Calculated properties

Q: What does PBE+D3(BJ) give for wurtzite CdTe in #186?
A: The lowest q = 0 optical phonon frequency ν_opt (minus sign if imaginary) is 21.90 1/cm.

Q: What does PBEsol give for orthorhombic TiNbN2 in #25?
A: The lowest q = 0 optical phonon frequency ν_opt (minus sign if imaginary) is 222.2 1/cm.

Task: estimate the PET-OMat-S+D3(BJ) (machine-learned potential) result for monoclinic Hf3Si3P8 in #5.
Answer: lowest q = 0 optical phonon frequency ν_opt (minus sign if imaginary) 36.44 1/cm

Q: What does PBE+D3(BJ) give for beta-HfNCl?
A: The lowest q = 0 optical phonon frequency ν_opt (minus sign if imaginary) is 105.2 1/cm and the mean high-frequency relative permittivity is 5.186.

Q: What does rigid-ion Morse (force field) give for cubic SrTiO3 (uniaxial [111] strain of -1.6%)?
A: The lowest q = 0 optical phonon frequency ν_opt (minus sign if imaginary) is 168.3 1/cm.

Task: estimate the SevenNet-0 (machine-learned potential) result for CuZn2O3 in P63mc.
Answer: lowest q = 0 optical phonon frequency ν_opt (minus sign if imaginary) 39.57 1/cm

Task: estimate the PBE+D3(BJ) result for tetragonal PbSnO2 in #99 (+2% strain along the [001] axis, no transverse cell relaxation).
Answer: lowest q = 0 optical phonon frequency ν_opt (minus sign if imaginary) 95.93 1/cm

Q: What does PET-OMat-S (machine-learned potential) give for tetragonal ordered Sc0.6In0.4N in #139 ((001)-plane biaxial strain: -2%)?
A: The lowest q = 0 optical phonon frequency ν_opt (minus sign if imaginary) is 101.6 1/cm.